one Pt adatom on unsupported monolayer 1H-MoS2 with both S sites of one vertical column occupied by O, relaxed adsorbed position, 81 atoms per periodic cell of the sheet | r2SCAN+rVV10 | highest filled level relative to the vacuum (on the atom's side): -5.74 eV | lowest empty level relative to the vacuum (on the atom's side): -4.31 eV
low-density a-InGaZnO4 (4.75 g/cm³) with interstitial F, charge state -1, fluoride ion, F–In bond lengths 2.09 and 2.26 Å | r²SCAN (remark: a learned potential made the glass) | highest harmonic wavenumber of the defect's atoms, with the host held: 394 cm-1 | Bader charge of that F: -0.78 e
B2 ScPd, (111) single crystal, transport along [10-1], fully diffuse surface scattering (p = 0) | r2SCAN + a Boltzmann size-effect model (remark: not checked against measurements; its bulk resistivity comes from a calculation that missed its lab check) | thin-film resistivity at 295 K (5 nm thick): 19.9 μΩ cm | thin-film resistivity at 295 K (10 nm thick): 14.9 μΩ cm | thin-film resistivity at 295 K (20 nm thick): 12.4 μΩ cm
methylated amorphous SiO2 (a model of SiOCH), with 2.8 Si-CH3 and 1.4 OH per nm², reaction O-H* + Mo(NtBu)2(NMe2)2 → O-Mo(NtBu)2(NMe2)* + HNMe2 (Mo(NtBu)2(NMe2)2 = bis(tert-butylimido)bis(dimethylamido)molybdenum), 1.45 nm² cell, gas at 10 Pa | transition-state theory on ωB97M-V//r2SCAN+rVV10 (remark: not checked against measurements; one patch of a glass that a learned potential made; the slab may have a lower form) | Arrhenius activation energy of desorption of the gaseous product (250 °C): 0.73 eV | log10 of the rate constant of desorption of the gaseous product in s⁻¹ (250 °C): 11.2
gaseous Te(NMe2), name: (dimethylamido)tellurium | ωB97M-V//ωB97X-D3(BJ) (remark: spin-contaminated) | Te 5p share of the orbital emptied by vertical ionization: 76 % | N 2p share of the orbital emptied by vertical ionization: 19 % | root-mean-square radius of the orbital emptied by vertical ionization: 1.8 Å
the gas-phase dissociation InCl2(NHtBu)⁻ → InCl2⁻ + NHtBu | ωB97M-V//ωB97X-D3(BJ) (remark: not checked against measurements) | dissociation energy at 0 K: 1.21 eV
Si dangling bond (backed by two Si and one O) with B in place of the Si near the interface of Al2O3 on Si(001), interface 2 (lower Si(001) face in contact with Al2O3), 0.6 Å into the Si | r²SCAN (remark: one site in one model; one charge is only metastable; a lower electronic state wasn't relaxed; the same calculation in HSE06 missed its lab check) | transition level above valence band of Si (-1/-2): 1.53 eV
bare TiN(100), reaction Mo(PhEt)2 → Mo(PhEt)* + PhEt* (Mo(PhEt)2 = bis(ethylbenzene)molybdenum) at a full inhibitor layer of butanethiol (bound by BuSH → C4H9S* + ½ H2; 5.6 per nm²), 1.78 nm² cell | rev-vdW-DF2//r2SCAN+rVV10 (remark: not checked against measurements; a structure isn't fully relaxed; from a constrained structure, not a true saddle; its electronic state is in doubt; the inhibitors move aside, over an unknown barrier; the reference layer relaxed to a lower form) | activation barrier (from the adsorbed state): 10.12 eV
gaseous Cu(dmap)2, name: bis(1-dimethylamino-2-propoxo)copper | binary-encounter-Bethe (BEB) theory on Hartree-Fock orbitals with an ωB97M-V threshold (remark: not checked against measurements; its ionization threshold is unsure; Hartree-Fock's electronic state may differ from DFT's) | peak total electron-impact ionization cross section: 34.5 Å² | electron energy at the peak of the ionization cross section: 85 eV
monoclinic HfO2 [P21/c], interstitial F, net spin 1 μB at charge 0 and 0 μB at charge -1, in a metastable form at charge 0 | HISS (remark: such values missed their lab check) | relaxation energy (charge 0, from the geometry of charge -1): 1.60 eV | Huang Rhys factor (charge 0, from the geometry of charge -1): 48 | effective phonon energy (charge 0, along the 0/-1 configuration coordinate): 29 meV | relaxation energy (charge -1, from the geometry of charge 0): 1.79 eV | Huang Rhys factor (charge -1, from the geometry of charge 0): 51 | effective phonon energy (charge -1, along the 0/-1 configuration coordinate): 31 meV
cubic Dy$_2$O$_3$, Dy-site B, Wyckoff 8a site, 6-fold coordinated by O, mean neighbour distance 2.28 Å | r²SCAN (remark: this charge state isn't settled) | Bader charge of the B atom (defect charge +4): 2.40 e | Bader charge of the B atom (defect charge +3): 2.40 e | Bader charge of the B atom (defect charge 0): 2.39 e | Bader charge of the B atom (defect charge -1): 2.39 e
P21/c monoclinic phase of HfO2 with In dopants on 12.5% of cation sites and Nb co-dopants on 12.5%, zero stress, one Hf24In4Nb4O64 special quasirandom structure (SQS) | r²SCAN (remark: not checked against measurements) | mean optical permittivity: 4.74
Al2O3(0001) (α phase, clean surface), ordered monolayer of the alcohol C12H26O (R-OH → RO* + H*, R = dodecyl, H* on a surface anion), coverage 2.56 molecules nm⁻², 1 per surface cell | optB88-vdW on rev-vdW-DF2 geometries (remark: this kind of calculation missed its lab check; such changes were mostly too negative) | change in work function on coating (the step in the vacuum level, with no band bending): 0.83 eV
cubic diamond (carbon), substitutional Ti atom (TiC), lowest formation energy configuration for each q | DD-r2SCAN | lowest principal value of the elastic dipole (positive if it expands the crystal) (charge -1, Fermi level at the valence band top): 34.1 eV | middle principal value of the elastic dipole (positive if it expands the crystal) (charge -1, Fermi level at the valence band top): 34.1 eV | highest principal value of the elastic dipole (positive if it expands the crystal) (charge -1, Fermi level at the valence band top): 42.0 eV
the gas-phase ligand exchange MoO2Br2 + SiH3N(CH3)2 → MoO2(N(CH3)2)Br + SiH3Br | r2SCAN-D4//ωB97X-D3(BJ) (remark: not checked against measurements) | reaction enthalpy at 298 K: -26.4 kJ/mol
cristobalite-like germanium diselenide [I-42d], substitutional O impurity at the Se site (OSe), at the chemical-potential limit giving the lowest formation energy, Δμ(O) = -2.82 eV, Δμ(Se) = -0.42 eV (elemental references) | r2SCAN+rVV10 with HSE06 band edges (remark: not checked against measurements) | formation energy with Fermi level at valence band top (charge 0): 0.75 eV | formation energy with Fermi level at valence band top (charge -1): 3.33 eV | formation energy with Fermi level at valence band top (charge -2): 4.89 eV | formation energy with Fermi level in mid gap: 0.75 eV